[scalar-relativistic Hartree-Fock] neutral Al atom interacting with a neutral Rb atom in vacuum, lowest-energy state found, with respect to the isolated atoms (remark: not checked against measurements): interaction energy (0.5 Å apart) = 1015.5 eV, interaction energy (0.6 Å apart) = 579.3 eV, interaction energy (0.7 Å apart) = 346.5 eV, interaction energy (0.8 Å apart) = 223.1 eV, interaction energy (0.9 Å apart) = 152.3 eV, interaction energy (1 Å apart) = 107.6 eV